Calculated properties

O_i near the Al2O3/Al0.25Ga0.75N(0001) interface, 5.4 Å into the Al0.25Ga0.75N from interface 2, the N face, (000-1), of Al0.25Ga0.75N against Al2O3, bonded to 2 Al + 2 Ga at charge +2, bonded to 2 Al + 1 N at charge 0 / DFT-HSE06 (remark: one site in one model; a metastable level; includes a wider rearrangement of the stack; the defect moves or rebonds away from this site; this method missed its lab check; includes rebonding) / vertical charge transition level above the Al0.25Ga0.75N VBM (charge +2 → +1): 2.52 eV / E(q = +1, geometry of q = +2) − E(q = +1, relaxed geometry): 1.04 eV / vertical charge transition level above the Al0.25Ga0.75N VBM (charge +1 → +2): -0.01 eV / E(q = +2, geometry of q = +1) − E(q = +2, relaxed geometry): 1.49 eV / mass-weighted distortion ΔQ (+2/+1): 3.4 amu^½ Å